DFT-PBEsol gives perovskite KTaO3 with 1 Nb for Ta in 8 formula units (stress-free) (remark: not checked against measurements) an E − 0.875 E(perovskite KTaO3) − 0.125 E(perovskite KNbO3) of 3.4 meV per formula unit.